Simulation summary

compound	symmetry	case	functional	remark	result	experiment
monoclinic Ru$_{4}$Ag$_{2}$CuNi$_{5}$	Cm	ordering with Cm symmetry, 22% of pairs unlike	PET-OMat-S (machine-learned potential)	-	E$_{f}$ 0.4 eV/atom	-
CuAu-type copper thiogallate	-	-	HSE06	-	theoretical band gap E$_{g}$ 1.8 eV	CuGaS2 (chalcopyrite, I-42d): band gap 2.4 eV (direct)
orthorhombic La$_{5}$Bi$_{4}$Sb	Immm	-	TPSS	-	electronic density of states near the Fermi level (within about 0.2 eV) 0.139 states/eV per atom	-
orthorhombic carbon bisulfide	Pna2$_{1}$	at a pressure of 1.5 GPa	rVV10	-	volume 22 Å³/atom	-
Y2PtZn	P4/mmm	-	HSE06	-	Debye temperature (elastic) 263.0 K	-
orthorhombic Ga$_{5}$P$_{3}$Se$_{3}$	Pmm2	-	PET-MAD-S 1.6 (machine-learned potential)	without LO-TO splitting	highest-frequency Γ mode without LO–TO splitting 378 cm⁻¹	-
monoclinic AsOF	Cc	under biaxial strain of +1% in the (100) plane	HSE06+D3	-	CBM effective mass 0.85 m0	-
rhombohedral Ga$_{5}$N$_{4}$As	R3m	-	r2SCAN	-	electronic density of states near the Fermi level (within about 0.2 eV) 0.054 states/eV per atom	-
tetragonal Gd$_{2}$Au$_{2}$In	P4/mbm	-	r2SCAN	-	volume 24 Å³/atom	-
orthorhombic WPtGe	Pnma	-	optB88-vdW	-	electronic density of states near the Fermi level (within about 0.4 eV) 0.628 states/eV per atom	-
orthorhombic Hf$_{2}$TiVO$_{8}$	Pmm2	-	LDA	-	theoretical band gap E$_{g}$ 0.0 eV	-
tetragonal Y$_{2}$NiPtGa$_{4}$Al$_{8}$	I4/mmm	-	SevenNet-l3i5 (machine-learned potential)	without LO-TO splitting	highest-frequency Γ mode without LO–TO splitting 350 cm⁻¹	-
orthorhombic TaCoNi$_{2}$	Amm2	-	r2SCAN	-	E$_{f}$ -0.3 eV/atom	-
tetragonal hafnium(IV) oxide	P4$_{2}$/nmc	+1.6% strain along [110], no Poisson relaxation	HSE06	-	CBM effective mass 0.75 m0	-
CeNi2P2	I4/mmm	-1.6% biaxial strain in the (100) plane	PET-OMat-S (machine-learned potential)	-	strain energy 6.307 meV per atom; half-trace of the in-plane stress tensor (compression negative) -4.330 GPa	-
tetragonal UNiP$_{2}$	P4/nmm	-	PET-OMat-S (machine-learned potential)	-	G$_{VRH}$ 74.22 GPa; Young's modulus (Voigt–Reuss–Hill average) 188.1 GPa; elastic constant C$_{11}$ 231.8 GPa; elastic constant C$_{12}$ 80.76 GPa; elastic constant C$_{13}$ 96.65 GPa; elastic constant C$_{33}$ 201.9 GPa	-
BaSr3O3	Imm2	+0.5% biaxial strain in the (001) plane	PBEsol	-	volume 27 Å³/atom	-
RuFeP2	P21/m	-0.5% biaxial strain in the (001) plane	PBEsol	-	lattice parameter along the a axis 5.286 Å; b lattice parameter 3.034 Å; unit cell dimension c 5.978 Å; density ρ 7.584 g cm⁻³; average nearest-neighbour interatomic distance 2.258 Å; smallest first-neighbour distance of ruthenium 2.344 Å	-
cubic Mg$_{6}$Si$_{2}$NF	Fm-3m	under biaxial strain of -1.6% in the (111) plane	PBEsol	-	strain energy 3.867 meV per atom; half-trace of the in-plane stress tensor (compression negative) -2.557 GPa	-
monoclinic In$_{3}$B$_{2}$Sb$_{5}$	C2/m	-	PET-MAD-S 1.6 (machine-learned potential)	-	E$_{f}$ 0.4 eV/atom	-
SrSnS3	Pm-3m	at 12 GPa	vdW-DF-cx	-	Poisson's ratio ν$_{H}$ in the Hill approximation 0.330; polycrystalline longitudinal sound velocity 6.039 km s⁻¹; transverse sound velocity v$_{t}$ of the polycrystalline aggregate 3.044 km s⁻¹; Debye temperature (elastic) 361.4 K	-
orthorhombic YFO	Imma	-	r2SCAN	-	density ρ 5.591 g cm⁻³; average nearest-neighbour interatomic distance 2.044 Å; lattice parameter along the a axis 5.411 Å; b lattice parameter 7.809 Å; unit cell dimension c 5.419 Å; shortest Fe nearest-neighbor distance 1.986 Å	YFeO3 (perovskite, Pnma): density 5.667 g/cm³ (from unit-cell volume)
monoclinic Pb$_{2}$CuWO$_{6}$	C2/m	-	r2SCAN	doubtful	harmonic mean of the directional hole effective masses 0.669 m0	-
hexagonal Mg$_{2}$LaSmCu$_{4}$	P-6m2	-0.5% strain applied along the [0001] axis	PBEsol	-	mean transverse strain ε$_{trans}$ 0.189 %	-
C28H26Pb2	P-1	-	TASK	-	CBM effective mass 2.57 m0	-
cubic Pd$_{3}$Sn$_{7}$	Im-3m	-	r2SCAN	-	electronic density of states near the Fermi level (within about 0.4 eV) 0.495 states/eV per atom	-
scheelite lutetium vanadate	-	-	PBEsol	-	E$_{f}$ -3.0 eV/atom	-
tetragonal MnNi$_{5}$Cu$_{2}$	I4/mmm	-	r2SCAN	doubtful: it includes the strain energy of another functional's geometry	E$_{f}$ -0.1 eV/atom	-
rhombohedral ordered CdHf$_{0.5}$Ti$_{0.5}$O$_{3}$	R3	-3% strain applied along the [0001] axis	N12	-	theoretical band gap E$_{g}$ 3.3 eV	-
orthorhombic Ca$_{2}$CdO$_{3}$	Immm	-	PBEsol	-	volume 13 Å³/atom	-
tetragonal NiPt$_{3}$	P4/mmm	-	WC	not the ground state	volume 14 Å³/atom	-
orthorhombic Ti$_{2}$MoN$_{3}$	Immm	at a pressure of 3 GPa	r2SCAN	-	volume 10 Å³/atom	-